compound	symmetry	case	method	ionization potential [eV]
wolframite-type scandium tantalate(0 0 1) slab	P2/c	slab thickness = 7.6 Å	LDA	6.8
rhombohedral ordered In0.5Ga0.5P0.5As0.5(11-20) slab	R3m	slab thickness = 8.3 Å	LDA	5.3